Compound, Space group, Case, Method, Calculated minimum direct band gap [eV]
AlGa2As3, P3m1, "(11-20) surface, 8.0 Å film", DFT (r2SCAN), 1.780